DFT results

Crystal; System; Functional; Remark; Adsorption energy of the reacted state relative to the gas-phase molecule (negative if exothermic) [eV]
HCl adsorbed on Pt(111), with a quarter layer of O in fcc hollows (2×2); coverage 0.94 per nm², reacted: split into Cl (on Pt) and H (on O), 1 Cl-H bond opened; r²SCAN+rVV10; "not checked against measurements; other products may be lower"; -1.02
SiH3(NMe2) adsorbed on bare rutile SnO2(110); coverage 0.78 per nm², reacted: split into SiC2H8N (on O) and H (on O), 1 Si-H bond opened; rev-vdW-DF2//r²SCAN+rVV10; "not checked against measurements; electrons probably enter the slab's conduction band, so it's sensitive to the cell and method; depends on the slab's thickness; other products may be lower"; -3.83
ZrCl4 bound to hydroxylated monoclinic HfO2(-111), areal OH densities: terminal 2.3/nm², bridging 2.3/nm²; coverage 0.76 per nm², reacted: split into ZrCl3 (on Hf and O) and Cl (on Hf), 1 Zr-Cl bond opened; rev-vdW-DF2//r²SCAN+rVV10; "not checked against measurements; other products may be lower"; -2.57
MoO2Cl2 adsorbed on bare Cu(111); coverage 1.14 per nm², reacted: split into MoO2Cl (on Cu) and Cl (on Cu), 1 Mo-Cl bond opened; r²SCAN+rVV10; "this method missed its lab check; other products may be lower"; -1.91